1. clean rutile TiO$_{2}$(110) slab, ordered monolayer of the carboxylic acid C12H25NO2 (R-COOH → RCOO* + H*, R = 11-aminoundecyl, H* on a surface anion): r2SCAN+rVV10 on rev-vdW-DF2 geometries (remark: not checked against measurements; sensitive to the slab's thickness; a small difference, which magnifies errors; at one density or more, not every molecule is bonded to the surface; at one density or more, protons moved, so the layer isn't quite the equation's product) differential reaction energy per molecule from 3.49 to 5.23 molecules/nm² (negative = favorable) -1.8 eV